DFT results

monoclinic Ta2Mo3S5Se5 (Cm) by HSE06+D3(BJ) => near-Fermi-level density of states (DOS, window half-width ≈ 0.4 eV) 0.266 states/eV per atom
tetragonal Ga2SbBi (P-4m2), phosphorus at the bismuth position, 1 in every 8 substituted by HSEsol => calculated largest energy gap near the Fermi level 0.224 eV, calculated energy gap between occupied and unoccupied states 0.224 eV
NiSi2 (Fm-3m), Bi substituting for Ni, 1 in 16 by SOGGA11 => near-Fermi-level density of states (DOS, window half-width ≈ 0.4 eV) 0.407 states/eV per atom
tetragonal Y2Pt5Si2 (P4/mmm), calcium at the yttrium position (12-fold site), 1 in every 8 substituted by PBEsol => substitutional energy 1.2 eV
trigonal CsYMnBr6 (P312) by HSE06 => magnetic moment per atom 0.6 Bohr magnetons per atom
tetragonal Y2PdGa7 (P4mm), neutral interstitial gallium, 30-atom supercell, elemental reference states by PET-MAD-S 1.6 (machine-learned potential) => ΔE_f 2.3 eV
Rh2O3(II), (010) slab, slab thickness = 10.3 Å by HSE12 => calculated lowest direct band-gap energy E_dir 1.550 eV [lab value: bulk Rh2O3 (III, Pbca): band gap = 1.2 eV]
monoclinic Zn4SnGeO8 (C2/m), neutral oxygen vacancy (next to 1 Ge and 3 Zn), 28-atom simulation cell by TPSSh => calculated largest energy gap near the Fermi level 1.822 eV, calculated energy gap between occupied and unoccupied states 1.822 eV